Simulation summary

According to HSE06, monoclinic SSeSi (P2₁/c, monoclinic) has a calculated least direct gap of 3.69 eV.
According to r2SCAN, orthorhombic HgNi₂Tb₆ (Immm, orthorhombic) has a density of 9.40 g/cm³, an energy above competing phases of 7 meV/atom and a states at Fermi level of 0.83 per eV per atom.
According to r²SCAN+rVV10, the (111) surface plane of alpha-tetrafluoromethane (C2/c, monoclinic) has a surface energy of 0.10 J/m2.
At the r2SCAN level, monoclinic FeNbTe₃ (P2₁/m, monoclinic) (ISPIN = 1) shows a volume of 26.7 Å³/atom.
At the r2SCAN level, orthorhombic AsSSc (Pnma, orthorhombic) shows a bulk modulus of 54 GPa.
According to r²SCAN+DMFT at 600 K with a fixed double counting, cubic Mn₃Ta (Fm-3m, cubic) (double counting: fixed, bands: r2scan, kelvin: 600, wavelength: 5000) has a paramagnet's gap in DMFT's optics of 0.0 eV, a reflectance at 5000 nm by DMFT of 87 %, an absorption coefficient at 5000 nm by DMFT of 34.2 per μm, a weight of the conductivity under 0.5 eV by DMFT, as a share of the bands' of 79 %, a solar absorptance of a flat surface by DMFT of 35.9 % and a daylight transmittance of a metal's 10 nm film by DMFT of 19 %.
According to r²SCAN+rVV10, Cd4TeSeS2 (I-42m) has a density of 5.33 g/cm³, an energy above competing phases of 24 meV/atom and a cohesive energy of 2.76 eV/atom.
At the r²SCAN+rVV10, averaged at 300 K level, inverse perovskite GeOSr₃ (Pnma, orthorhombic) shows a mean hole mass of 0.27 mₑ.
According to r²SCAN+rVV10, rhombohedral Ge₃LiSbTe₅ (R3m, rhombohedral) has a volume of 27.4 Å³/atom.
According to r²SCAN+rVV10, Bi2Ge2S5 (P-3m1) has a volume of 23.2 Å³/atom.
According to HSE06, trigonal MgSSeZn (P3m1, trigonal) has a formation energy of -1.21 eV/atom.
According to r²SCAN+U, trigonal BiCo₂O₆ (P-31m, trigonal) has a magnetic moment of 0.11 μB/atom.